Computed values

unpassivated silicon (100) in the p(2×2) tilted-dimer structure, surface Si atom (bonded to 3 Si, and to Ti of the adsorbate; 0.1 Å below the adsorbate-free surface's top heavy atom; one of 2 alike) beside intact adsorbed Ti(OMe)4, coverage 0.85 per nm² by PBEsol ΔSCF on r²SCAN+rVV10 geometries (remark: its lab check passed, but had no case like this) => Si 2p3/2 core-electron binding energy (CEBE) from the adsorbate-free substrate's vacuum level on a scale anchored to one measured line 103.82 eV, ΔBE(Si 2p3/2) vs. the substrate peak -0.52 eV
amorphous InGaZnO4 of low density (4.75 g/cm³), In atom (bonded to 5 O; to 6 O without the defect; 2.52 Å from the defect) at an O vacancy (charge 0; the missing O was bonded to 3 In and 1 Ga; nearest metals In at 2.0 Å, Ga at 2.0 Å, In at 2.2 Å, In at 2.5 Å and Zn at 3.5 Å) by r²SCAN (remark: such values missed their lab check, which had only other elements; a learned potential made the glass) => ¹¹⁵In NMR quadrupolar coupling parameter C_Q 122 MHz, EFG asymmetry parameter η 0.80
Rh_3 cluster on α-cristobalite SiO2(101) with 4.9 single silanols per nm², lowest form found, unreacted with the surface by rev-vdW-DF2 (remark: the same calculation in r2SCAN+rVV10 missed its lab check; may include a change of the surface itself; rests on an intact structure that is metastable against reacting with the surface) => energy gain per atom on clustering of isolated adatoms (positive if clustering is favourable) 1.39 eV, binding energy of one atom to the rest of the adsorbed cluster, relative to an isolated adatom (positive if bound) 2.56 eV
In-Ga-Zn oxide (amorphous, 2:1:3 metal atomic ratio), O atom (bonded to 4 In; 3.79 Å from the defect) at an O vacancy holding one H (charge +1; as H on metal; the missing O was bonded to 2 In and 1 Zn; nearest metals Zn at 1.8 Å, In at 2.0 Å, In at 2.3 Å, In at 3.3 Å and Zn at 3.5 Å) by LAK on r²SCAN geometries (remark: such values missed their lab check; a learned potential made the glass) => C_Q (e²qQ/h) of ¹⁷O -1.58 MHz
orthorhombic NiSi (nickel silicide) (space group Pnma, No. 62), point defect Hf(Ni) by r²SCAN (remark: not checked against measurements) => formation energy above that of the most favorable Hf site, at the Ni-rich extreme where the formation energy of a native defect falls to zero 2.90 eV, formation energy above that of the most favorable Hf site, at the Si-rich extreme where the formation energy of a native defect falls to zero 0.00 eV, ΔE_f relative to the most stable Hf site (midpoint chemical potentials) 0.79 eV
dissociation of Al(acac)(CH3)2* into Al(CH3)2* and acac* on Al/Co-terminated CoAl(110), acac: acetylacetonate by rev-vdW-DF2 (remark: this method puts whole depositions too far uphill) => reaction energy E_rxn, non-interacting separate adsorbates 0.75 eV
breakup of the free negative ion TaClBr⁻ into TaCl and Br⁻ fragments by ωB97M-V//ωB97X-D3(BJ) (remark: not checked against measurements; includes a large, rough spin-orbit shift; a ground state's spin is unsure) => E_diss at 0 K 2.66 eV
O3 adsorbed on hydroxylated wurtzite ZnO(10-10), with 3.0 terminal OH, 3.0 bridging OH and 3.0 H2O per nm², coverage 0.75 per nm², intact by rev-vdW-DF2//r²SCAN+rVV10 (remark: not checked against measurements; the gap nearly closes, so it's sensitive to the cell and method) => E_slab+ads − E_slab − E_ads,free -0.30 eV
the reaction AlH(CH3)2F* → AlH(CH3)F* + CH3* on Al-terminated Al3Ti(110) by optB88-vdW//rev-vdW-DF2 (remark: this method puts whole depositions too far uphill) => reaction energy E_rxn, non-interacting separate adsorbates 0.06 eV
pristine Ru(0001), surface Ru atom (bonded to 9 Ru, and to 2 Si of the adsorbate; 0.1 Å above the adsorbate-free surface's top heavy atom) beside reacted Si2Cl6 (split into ClSi (on Ru), 3 × Cl (on Ru) and Cl2Si (on Ru)), coverage 0.99 per nm² by r²SCAN on r²SCAN+rVV10 geometries (remark: other products may be lower) => net Bader charge of the ruthenium atom in the ground state -0.48 e, Bader charge of Ru with the core hole (hole charge included) -0.72 e
AlCl adsorbed on Mo(111) by detailed balance with unit sticking on rev-vdW-DF2 (remark: this method missed its lab check on binding energies; some starts fell apart, so it may be short-lived) => log10 k_des (s⁻¹) at 200 °C -20.7, log10 k_des (s⁻¹) at 300 °C -14.3, log10 k_des (s⁻¹) at 400 °C -9.9
unpassivated germanium (100) in the p(2×2) tilted-dimer structure, Cl atom (bonded to Ge of the surface; one of 2 alike) of reacted Cl2 (split into 2 × Cl (on Ge)), coverage 0.78 per nm² by r²SCAN ΔSCF on r²SCAN+rVV10 geometries (remark: not checked against measurements; other products may be lower) => ΔBE(Cl 2p3/2) vs. Cl bonded to Cl in Cl2(g) -4.84 eV, initial-state contribution to the Cl 2p3/2 core-level shift relative to Cl bonded to Cl in gas-phase Cl2 -2.02 eV, Cl 2p3/2 binding-energy shift due to final-state effects (relative to Cl bonded to Cl in Cl2 gas) -2.82 eV
fluorine substituting for oxygen in amorphous indium gallium zinc oxide (In:Ga:Zn = 3:1:1), at an O site originally bonded to Ga at 2.00 Å, In at 2.19 Å, In at 2.32 Å, In at 2.34 Å by r²SCAN (remark: a learned potential made the glass; not checked against measurements; one site in one model) => energy of reaction of ½F2 with the oxygen vacancy of charge 0 to give a filled site of charge +1 (Fermi level at the bottom of the conduction band, negative if energetically favourable) -5.80 eV, energy of reaction of ½F2 with the oxygen vacancy of charge +2 to give a filled site of charge +1 (Fermi level at the bottom of the conduction band, negative if energetically favourable) -4.74 eV
CH3CH2CHC* on Al/Ir-terminated IrAl(110) by rev-vdW-DF2 => nearest surface Ir distance from adsorbate C 2.07 Å, nearest surface Al distance from adsorbate C 2.09 Å, maximum C-C bond length within the adsorbate 1.53 Å
Cu2O(100) with 5.6×10¹⁴ cm⁻² bridging OH (copper native oxide model), reaction O-H* + Hf(NMe2)4 → O-Hf(NMe2)3* + HNMe2 (Hf(NMe2)4 = tetrakis(dimethylamido)hafnium) at a full inhibitor layer of butylphosphonic acid (bound by BuPO3H2 + OH* → PC4H10O3* + H2O; 5.6 per nm²), less one molecule per cell,, 1.43 nm² cell, gas at 10 Pa by transition-state theory on optB88-vdW//r²SCAN+rVV10 (remark: not checked against measurements; a surface atom is drawn up, over an unknown barrier; from a constrained structure, not a true saddle; the reference layer relaxed to a lower form; with estimated vibrations) => log10 k_fwd (k_fwd in s⁻¹, adsorbed reactant) at 250 °C -62.0
the asymmetric 41.0° grain boundary (1 -11 7)/(3 -3 1) (Σ57) in fluorite CoSi2 by LAK + Landauer transport (remark: the same calculation in r2SCAN missed its lab check on pure metals' clean boundaries; a form of nearly equal energy has another resistance) => RA 2.45 fΩ m², R̄ (incident from (1 -11 7) grain) 66.0 %, R̄ (incident from (3 -3 1) grain) 66.3 %, Landauer conductance per unit area 0.2697 ×10¹⁵ S/m²